Computed values

Q: What does PET-OMAD-S (machine-learned potential) give for MgAu6In [P-6m2]?
A: The lowest optical phonon at the zone centre (negative if imaginary) is 53.70 cm⁻¹.

Q: What does vdW-DF2 give for Sc3GaN [Pm-3m] (remark: without LO-TO splitting)?
A: The highest zone-center phonon is 486 cm-1.